Simulation summary

TaSnS2Se2 (space group P2/m), sheet, 2 layers by WC -> D(E) averaged from about 0.2 eV below to about 0.2 eV above EF 0.383 states/eV per atom
cubic Sr2ZrTiO6 (space group Fm-3m, No. 225) by DFT (PBEsol) -> frequency of the highest optical mode at Γ in the computed cell 843.2 1/cm
trigonal MgZnTe2(11-20) slab (space group P3m1, No. 156), 4.5 Å thin film by DFT (PBE) -> mean nearest-neighbour distance 2.655 Å, z_max − z_min of the slab's atomic positions 2.838 Å, minimum nearest-neighbour distance 2.599 Å
HfPtS4 (space group P2/m), sheet, 1 layer by r2SCAN+rVV10 (remark: doubtful: the cell's symmetry or starting geometry may have kept it from a lower structure) -> EA 5.25 eV
trigonal HfTi2N3 (space group P-3m1, No. 164) by RPBE -> D(E) averaged from about 0.4 eV below to about 0.4 eV above EF 0.379 states/eV per atom
Cd2HgZnS4 (space group P3m1), Ag substituting for Hg, 1 in 4 by hybrid DFT (HSE06) -> calculated largest gap near EF 1.607 eV, calculated energy separation between the highest filled and lowest empty states 0.000 eV
hexagonal NbFe6Ge6(10-11) slab (space group P6/mmm, No. 191), 7.7 Å thin film by DFT (PBE) -> D(E) averaged from about 0.2 eV below to about 0.2 eV above EF 0.955 states/eV per atom, spin polarization ratio near the Fermi energy -13.55 %, largest local magnetic moment (spin contribution) 2.257 μB
germanium diselenide (GeSe2), zirconium atom occupying a germanium lattice site in a sheet, 1 out of 12 by DFT (LDA) -> energy of substitution -3.16 eV